the NV⁻ center in diamond with Si at the back site under (+0.5, +0.5, 0)% strain (0.555% ¹³C, 10% ²⁹Si) was studied in r2SCAN broken-symmetry total energies, where its singlet–triplet gap (ES − ET) equals 0.25 eV.
Within r2SCAN energies of spin-polarised determinants, the NV⁻ centre with side-site Sn and back-site Ge in (+0.9, +2, −1.6)%-strained 3C-SiC is found to have a singlet–triplet gap (ES − ET) of 0.12 eV.